[HISS] MgLu2TiO6 [R-3] (remark: doubtful): electron effective mass = 2.17 m0
[WC] ordered Mg0.5Cd0.5Se [P-4m2, no. 115]: electron effective mass = 0.13 m0
[r²SCAN+rVV10] PdGeS2Te [C2/m] (remark: doubtful): electron effective mass = 0.62 m0
[HISS] HfSSe [C2/m, no. 12]: electron effective mass = 0.56 m0
[DFT (PBEsol)] Al4InAsP4 [Imm2, no. 44] (remark: doubtful): electron effective mass = 0.34 m0
[DFT-LDA] Th2S2SeH2 [R-3m, no. 166], 2D form, 3 layers: electron effective mass = 0.65 m0
[DFT (PBEsol)] CoZn3Te4O12 [P-1, no. 2] (remark: doubtful): electron effective mass = 5.39 m0
[vdW-DF3-opt1] chalcopyrite SnMgSb2 (remark: doubtful: the gap is so narrow that the bands may be inverted): electron effective mass = 0.03 m0
[MS-PBEl] ordered AlP0.5As0.5 [I-42d, no. 122] (remark: doubtful): electron effective mass = 0.32 m0
[r²SCAN+D4] In4S2Se3Te [Pm] (remark: doubtful: the gap is so narrow that the bands may be inverted): electron effective mass = 0.32 m0
[rVV10] Sc3LaH4I8 [Imm2, no. 44] (remark: doubtful): electron effective mass = 1.49 m0
[DFT (PBEsol)] Al5NP4 [Imm2, no. 44]: electron effective mass = 0.41 m0